Simulation summary

PBEsol predicts that Sr₂Zr₂Se₃Te₃ in Amm2 has a crystal density of 5.468 g cm⁻³, a mean nearest-neighbour distance of 2.851 Å, a unit-cell parameter a of 6.391 Å, a b of 7.032 Å, a lattice constant c of 13.21 Å and an average distance from the Sr site to its 12 nearest neighbors of 3.721 Å.
PBEsol predicts that GeSiO₄ in C2 (ε_biax = +0.8% in the (001) plane) has a CBM effective mass of 0.58 m0.
r2SCAN gives Sn₂ZrTiO₆ in Pmm2 a formation energy of -2.56 eV atom⁻¹.
SevenNet-0+D3(BJ) (machine-learned potential) predicts that In4S5Se in C2 (+0.8% biaxial strain in the (010) plane) has a strain energy of 0.676 meV per atom and an average in-plane stress (tensile positive) of 0.583 GPa.
LDA predicts that CoSnSb₂ in R3m has a crystal density of 6.564 g cm⁻³, a mean nearest-neighbour distance of 2.503 Å, a unit-cell parameter a of 4.182 Å, a lattice constant c of 21.11 Å and an average distance from the Co site to its 4 nearest neighbors of 2.422 Å.
GFN1-xTB (tight binding) gives HfTi₃N₄ in C2/m (ε_biax = -2% in the (100) plane) a volume of 9.1 Å³/atom.
MACE-MPA-0 (machine-learned potential) predicts that CaGe₂ in I4/mmm has a formation energy of -0.32 eV atom⁻¹.
PET-OMat-S (machine-learned potential) gives TiWO₅ in Pmn2₁ (ε_biax = -0.8% in the (001) plane) a strain energy of 1.959 meV per atom and an average in-plane stress (tensile positive) of -3.004 GPa.
LDA gives SrPd2AsP in I4mm (remark: doubtful: it includes the strain energy of another functional's geometry) a formation energy of -0.88 eV atom⁻¹.
PBE predicts that MgEr₄Co in F4̄3m (remark: 4f levels left out) has a calculated Eg sampled on the k-grid (possibly larger than the full-zone gap, set to 0 when less than 0.1 eV) of 0.00 eV.
PET-OMat-S (machine-learned potential) predicts that Au₁₀InBi in C2 ((100) biaxial strain, ε∥ = -1.5%, ε⊥ = 0) has a strain energy of 6.395 meV per atom and an average in-plane stress (tensile positive) of -3.737 GPa.
PBEsol gives cubic CeO₂ (ε_biax = +1% in the (001) plane) (remark: doubtful: the differences between the cells may be largely numerical noise or rounding) a low-frequency dielectric constant of 29.9. Measurements on unstrained CeO2 (cubic, Fm-3m) find a static permittivity of 26.